the gas-phase ligand exchange CoCp2 + AlCl3 → CoCpCl + AlCpCl2 was studied in PW6B95-D3(BJ)//ωB97X-D3(BJ) (remark: not checked against measurements; spin-contaminated), where its transition-state enthalpy at 298 K (relative to the separated reactants, doublet path, step 1 of 2) equals -6.5 kJ/mol.